DFT results

[DFT-r2SCAN] La6Rh3Au (P2_1/m, monoclinic): 11 component of the elastic stiffness tensor in Voigt notation = 65.0 GPa, 12 component of the elastic stiffness tensor in Voigt notation = 40.2 GPa, 13 component of the elastic stiffness tensor in Voigt notation = 38.1 GPa, 22 component of the elastic stiffness tensor in Voigt notation = 79.0 GPa, 23 component of the elastic stiffness tensor in Voigt notation = 39.7 GPa, 33 component of the elastic stiffness tensor in Voigt notation = 59.2 GPa
[DFT-r2SCAN] Rh9Ir2Pt (P4/mmm, tetragonal): imaginary part of the interband dielectric function at 3 eV = 16, imaginary part of the interband dielectric function at 5 eV = 3.9